Relaxed structures from a DFT study of SiBrI2 adsorbed on Mo/Si-terminated tetragonal MoSi2(110)

They can include metastable forms and reference structures, such as a clean host or a free molecule. Learned potentials proposed many of the starting structures, and made any amorphous part.

A slab (BrI2Mo28Si57), relaxed in rev-vdW-DF2 with the first 42 atoms held:
88
Lattice="12.0174 0 0 -6.0044 10.4182 0 0 0 25" pbc="T T F"
Si 10.746 0.245 6
Mo 8.155 0.744 6
Si 5.564 1.243 6
Si 3.021 1.733 6
Mo 0.43 2.232 6
Si 9.857 2.732 6
Si 7.314 3.222 6
Mo 4.723 3.721 6
Si 2.132 4.22 6
Si -0.411 4.71 6
Mo -3.002 5.209 6
Si 6.424 5.708 6
Si 3.881 6.198 6
Mo 1.29 6.697 6
Si -1.301 7.197 6
Si -3.844 7.686 6
Mo 5.583 8.186 6
Si 2.992 8.685 6
Si 0.449 9.175 6
Mo -2.142 9.674 6
Si -4.733 10.173 6
Mo 0 0 8.274
Si 9.426 0.499 8.274
Si 6.884 0.989 8.274
Mo 4.293 1.488 8.274
Si 1.702 1.988 8.274
Si -0.841 2.477 8.274
Mo 8.585 2.977 8.274
Si 5.994 3.476 8.274
Si 3.451 3.966 8.274
Mo 0.86 4.465 8.274
Si -1.731 4.964 8.274
Si 7.744 5.454 8.274
Mo 5.153 5.953 8.274
Si 2.562 6.452 8.274
Si 0.019 6.942 8.274
Mo -2.572 7.441 8.274
Si 6.854 7.941 8.274
Si 4.312 8.431 8.274
Mo 1.721 8.93 8.274
Si -0.871 9.429 8.274
Si -3.413 9.919 8.274
Mo 8.153 0.721 10.547
Mo 0.432 2.25 10.532
Mo 4.729 3.725 10.508
Mo -3 5.226 10.537
Si 3.901 6.199 10.544
Mo 1.297 6.698 10.509
Si -1.321 7.208 10.537
Mo 5.585 8.188 10.52
Mo -2.152 9.672 10.512
Si 10.743 0.249 10.584
Si 5.567 1.247 10.57
Si 3.02 1.741 10.564
Si 9.855 2.725 10.578
Si 7.319 3.218 10.572
Si 2.141 4.22 10.575
Si -0.415 4.705 10.572
Si 6.435 5.708 10.572
Si -3.856 7.696 10.578
Si 3.005 8.68 10.566
Si 0.442 9.172 10.557
Si -4.736 10.179 10.568
Mo 0.003 0.003 12.723
Mo 4.29 1.494 12.713
Mo 8.583 2.967 12.729
Mo 5.166 5.961 12.712
Si 2.626 6.463 12.746
Si -0.024 6.908 12.672
Si 1.677 1.977 12.843
Si 5.981 3.49 12.825
Si 3.505 3.966 12.81
Mo 0.888 4.511 12.774
Si -1.778 4.923 12.834
Mo -2.53 7.464 12.774
Si 6.834 7.946 12.838
Mo 1.664 8.847 12.787
Si -0.88 9.492 12.783
Si -3.4 9.952 12.818
Si 9.377 0.48 12.888
Si 6.908 0.984 12.87
Si -0.797 2.466 12.853
Si 7.789 5.458 12.865
Si 4.346 8.432 12.865
Si 1.063 8.023 15.034
I 1.224 5.262 15.513
I -1.739 7.75 15.515
Br 1.66 8.735 17.104

A slab (BrI2Mo28Si57), relaxed in rev-vdW-DF2 with the first 42 atoms held:
88
Lattice="12.0174 0 0 -6.0044 10.4182 0 0 0 25" pbc="T T F"
Si 10.746 0.245 6
Mo 8.155 0.744 6
Si 5.564 1.243 6
Si 3.021 1.733 6
Mo 0.43 2.232 6
Si 9.857 2.732 6
Si 7.314 3.222 6
Mo 4.723 3.721 6
Si 2.132 4.22 6
Si -0.411 4.71 6
Mo -3.002 5.209 6
Si 6.424 5.708 6
Si 3.881 6.198 6
Mo 1.29 6.697 6
Si -1.301 7.197 6
Si -3.844 7.686 6
Mo 5.583 8.186 6
Si 2.992 8.685 6
Si 0.449 9.175 6
Mo -2.142 9.674 6
Si -4.733 10.173 6
Mo 0 0 8.274
Si 9.426 0.499 8.274
Si 6.884 0.989 8.274
Mo 4.293 1.488 8.274
Si 1.702 1.988 8.274
Si -0.841 2.477 8.274
Mo 8.585 2.977 8.274
Si 5.994 3.476 8.274
Si 3.451 3.966 8.274
Mo 0.86 4.465 8.274
Si -1.731 4.964 8.274
Si 7.744 5.454 8.274
Mo 5.153 5.953 8.274
Si 2.562 6.452 8.274
Si 0.019 6.942 8.274
Mo -2.572 7.441 8.274
Si 6.854 7.941 8.274
Si 4.312 8.431 8.274
Mo 1.721 8.93 8.274
Si -0.871 9.429 8.274
Si -3.413 9.919 8.274
Mo 8.145 0.742 10.522
Mo 0.427 2.217 10.528
Mo 4.724 3.731 10.527
Mo -3.005 5.214 10.512
Mo 1.284 6.705 10.524
Mo 5.6 8.184 10.508
Si 2.988 8.686 10.546
Mo -2.139 9.672 10.527
Si 10.745 0.247 10.568
Si 5.566 1.244 10.581
Si 3.022 1.73 10.573
Si 9.853 2.739 10.565
Si 7.306 3.225 10.571
Si 2.127 4.212 10.562
Si -0.415 4.712 10.564
Si 6.432 5.706 10.571
Si 3.88 6.195 10.567
Si -1.296 7.196 10.581
Si -3.835 7.687 10.565
Si 0.438 9.178 10.569
Si -4.724 10.172 10.572
Mo 4.291 1.483 12.727
Mo 8.58 2.993 12.716
Mo 0.852 4.455 12.712
Mo -2.57 7.447 12.727
Si 4.337 8.425 12.686
Si 9.393 0.563 12.8
Si 1.673 1.989 12.84
Si -0.829 2.511 12.813
Si 5.958 3.468 12.848
Si 3.453 3.921 12.815
Si -1.76 4.978 12.824
Si 7.757 5.468 12.832
Mo 5.114 5.979 12.773
Si 2.512 6.404 12.805
Si 6.864 7.937 12.808
Mo 1.809 8.914 12.778
Si -3.397 9.919 12.84
Mo 5.966 10.406 12.777
Si 6.916 0.988 12.877
Si 0.058 6.935 12.871
Si -0.871 9.426 12.856
Si 2.782 8.713 15.05
I 4.352 6.418 15.519
I 5.094 10.273 15.517
Br 1.838 8.901 17.1

A slab (BrI2Mo28Si57), relaxed in rev-vdW-DF2 with the first 42 atoms held:
88
Lattice="12.0174 0 0 -6.0044 10.4182 0 0 0 25" pbc="T T F"
Si 10.746 0.245 6
Mo 8.155 0.744 6
Si 5.564 1.243 6
Si 3.021 1.733 6
Mo 0.43 2.232 6
Si 9.857 2.732 6
Si 7.314 3.222 6
Mo 4.723 3.721 6
Si 2.132 4.22 6
Si -0.411 4.71 6
Mo -3.002 5.209 6
Si 6.424 5.708 6
Si 3.881 6.198 6
Mo 1.29 6.697 6
Si -1.301 7.197 6
Si -3.844 7.686 6
Mo 5.583 8.186 6
Si 2.992 8.685 6
Si 0.449 9.175 6
Mo -2.142 9.674 6
Si -4.733 10.173 6
Mo 0 0 8.274
Si 9.426 0.499 8.274
Si 6.884 0.989 8.274
Mo 4.293 1.488 8.274
Si 1.702 1.988 8.274
Si -0.841 2.477 8.274
Mo 8.585 2.977 8.274
Si 5.994 3.476 8.274
Si 3.451 3.966 8.274
Mo 0.86 4.465 8.274
Si -1.731 4.964 8.274
Si 7.744 5.454 8.274
Mo 5.153 5.953 8.274
Si 2.562 6.452 8.274
Si 0.019 6.942 8.274
Mo -2.572 7.441 8.274
Si 6.854 7.941 8.274
Si 4.312 8.431 8.274
Mo 1.721 8.93 8.274
Si -0.871 9.429 8.274
Si -3.413 9.919 8.274
Mo 0.431 2.23 10.512
Mo 4.719 3.708 10.521
Mo 9.013 5.195 10.524
Mo 1.292 6.705 10.522
Mo 5.587 8.187 10.507
Mo -2.14 9.687 10.523
Si 10.755 0.242 10.56
Mo 8.156 0.744 10.564
Si 5.549 1.245 10.563
Si 3.01 1.734 10.575
Si 9.862 2.731 10.581
Si 7.317 3.226 10.575
Si 2.133 4.22 10.562
Si -0.411 4.709 10.564
Si 6.427 5.71 10.563
Si 3.882 6.199 10.561
Si -1.301 7.192 10.559
Si -3.844 7.684 10.559
Si 2.997 8.682 10.579
Si 0.444 9.168 10.575
Si -4.728 10.171 10.566
Mo 0.864 4.468 12.71
Mo 5.152 5.953 12.71
Mo -2.575 7.435 12.703
Mo -5.997 10.411 12.717
Si 9.464 0.484 12.801
Si 6.862 0.989 12.809
Mo 4.282 1.489 12.785
Si 1.664 1.99 12.827
Si -0.793 2.477 12.825
Mo 8.599 2.993 12.792
Si 5.964 3.511 12.797
Si 3.472 3.987 12.817
Si -1.742 4.989 12.815
Si 7.768 5.478 12.822
Si 2.544 6.421 12.81
Si 0.031 6.914 12.825
Si 6.835 7.94 12.822
Si 4.354 8.419 12.812
Mo 1.729 8.901 12.783
Si -0.913 9.395 12.813
Si -3.394 9.889 12.822
Si 7.027 1.069 15.171
Br 8.62 2.941 15.518
I 4.265 1.529 15.669
I 1.896 8.95 15.651

A slab (BrI2Mo28Si57), relaxed in rev-vdW-DF2 with the first 42 atoms held:
88
Lattice="12.0174 0 0 -6.0044 10.4182 0 0 0 25" pbc="T T F"
Si 10.746 0.245 6
Mo 8.155 0.744 6
Si 5.564 1.243 6
Si 3.021 1.733 6
Mo 0.43 2.232 6
Si 9.857 2.732 6
Si 7.314 3.222 6
Mo 4.723 3.721 6
Si 2.132 4.22 6
Si -0.411 4.71 6
Mo -3.002 5.209 6
Si 6.424 5.708 6
Si 3.881 6.198 6
Mo 1.29 6.697 6
Si -1.301 7.197 6
Si -3.844 7.686 6
Mo 5.583 8.186 6
Si 2.992 8.685 6
Si 0.449 9.175 6
Mo -2.142 9.674 6
Si -4.733 10.173 6
Mo 0 0 8.274
Si 9.426 0.499 8.274
Si 6.884 0.989 8.274
Mo 4.293 1.488 8.274
Si 1.702 1.988 8.274
Si -0.841 2.477 8.274
Mo 8.585 2.977 8.274
Si 5.994 3.476 8.274
Si 3.451 3.966 8.274
Mo 0.86 4.465 8.274
Si -1.731 4.964 8.274
Si 7.744 5.454 8.274
Mo 5.153 5.953 8.274
Si 2.562 6.452 8.274
Si 0.019 6.942 8.274
Mo -2.572 7.441 8.274
Si 6.854 7.941 8.274
Si 4.312 8.431 8.274
Mo 1.721 8.93 8.274
Si -0.871 9.429 8.274
Si -3.413 9.919 8.274
Mo 8.153 0.728 10.538
Mo 0.425 2.228 10.511
Mo 4.721 3.703 10.532
Mo -2.999 5.234 10.548
Mo 1.301 6.699 10.514
Mo 5.582 8.182 10.52
Si 0.474 9.163 10.53
Mo -2.149 9.674 10.505
Si -4.755 10.173 10.539
Si 10.735 0.246 10.573
Si 5.567 1.249 10.574
Si 3.014 1.733 10.578
Si 9.852 2.736 10.573
Si 7.316 3.228 10.577
Si 2.133 4.212 10.565
Si -0.414 4.706 10.572
Si 6.427 5.704 10.583
Si 3.884 6.191 10.569
Si -1.293 7.199 10.558
Si -3.856 7.691 10.566
Si 3.006 8.674 10.578
Mo 8.588 2.989 12.729
Mo 0.863 4.457 12.716
Mo 5.15 5.948 12.723
Si -0.815 9.458 12.651
Si -3.489 9.908 12.728
Mo 5.999 10.408 12.712
Si 6.932 1.032 12.834
Mo 4.268 1.435 12.778
Si 1.651 1.986 12.814
Si -0.826 2.462 12.829
Si 3.476 3.971 12.844
Si 2.549 6.422 12.823
Si 0.031 6.88 12.787
Mo -2.514 7.537 12.788
Si 4.333 8.424 12.839
Mo 1.68 8.909 12.773
Si 9.38 0.498 12.868
Si 5.951 3.483 12.851
Si -1.756 4.973 12.872
Si 7.794 5.476 12.889
Si 6.818 7.937 12.866
Si -1.921 8.451 15.008
Br 3.96 0.598 15.346
I 0.858 8.685 15.52
I -2.693 7.832 17.304

A slab (BrI2Mo28Si57), relaxed in rev-vdW-DF2 with the first 42 atoms held:
88
Lattice="12.0174 0 0 -6.0044 10.4182 0 0 0 25" pbc="T T F"
Si 10.746 0.245 6
Mo 8.155 0.744 6
Si 5.564 1.243 6
Si 3.021 1.733 6
Mo 0.43 2.232 6
Si 9.857 2.732 6
Si 7.314 3.222 6
Mo 4.723 3.721 6
Si 2.132 4.22 6
Si -0.411 4.71 6
Mo -3.002 5.209 6
Si 6.424 5.708 6
Si 3.881 6.198 6
Mo 1.29 6.697 6
Si -1.301 7.197 6
Si -3.844 7.686 6
Mo 5.583 8.186 6
Si 2.992 8.685 6
Si 0.449 9.175 6
Mo -2.142 9.674 6
Si -4.733 10.173 6
Mo 0 0 8.274
Si 9.426 0.499 8.274
Si 6.884 0.989 8.274
Mo 4.293 1.488 8.274
Si 1.702 1.988 8.274
Si -0.841 2.477 8.274
Mo 8.585 2.977 8.274
Si 5.994 3.476 8.274
Si 3.451 3.966 8.274
Mo 0.86 4.465 8.274
Si -1.731 4.964 8.274
Si 7.744 5.454 8.274
Mo 5.153 5.953 8.274
Si 2.562 6.452 8.274
Si 0.019 6.942 8.274
Mo -2.572 7.441 8.274
Si 6.854 7.941 8.274
Si 4.312 8.431 8.274
Mo 1.721 8.93 8.274
Si -0.871 9.429 8.274
Si -3.413 9.919 8.274
Mo 8.154 0.75 10.503
Mo 0.43 2.224 10.5
Si 9.861 2.734 10.545
Mo 4.724 3.723 10.508
Mo -3 5.226 10.516
Mo 5.583 8.185 10.51
Mo -2.147 9.662 10.519
Si 10.738 0.243 10.552
Si 5.565 1.245 10.557
Si 3.02 1.735 10.554
Si 7.31 3.225 10.551
Si 2.136 4.217 10.591
Si -0.412 4.707 10.582
Si 6.43 5.706 10.556
Si 3.882 6.198 10.58
Mo 1.293 6.699 10.61
Si -1.303 7.199 10.59
Si -3.853 7.69 10.575
Si 2.996 8.687 10.596
Si 0.452 9.18 10.583
Si -4.731 10.171 10.553
Mo 4.288 1.482 12.706
Mo 8.589 2.988 12.688
Mo 5.184 5.941 12.712
Mo -6.004 10.417 12.697
Si 9.423 0.543 12.789
Si 6.903 1.041 12.788
Si 1.689 1.942 12.787
Si -0.845 2.433 12.785
Si 5.979 3.477 12.815
Si 3.486 3.956 12.82
Mo 0.834 4.374 12.776
Si -1.762 4.931 12.798
Si 7.757 5.435 12.813
Mo -2.588 7.449 12.808
Si 6.822 7.936 12.816
Si 4.356 8.423 12.829
Mo 1.731 9.026 12.787
Si -0.887 9.471 12.794
Si -3.404 9.946 12.804
Si -0.025 6.948 12.928
Si 2.661 6.422 12.993
Si 1.298 6.758 14.877
Br 1.744 9.249 15.415
I 0.714 4.065 15.567
I -2.375 7.428 15.562
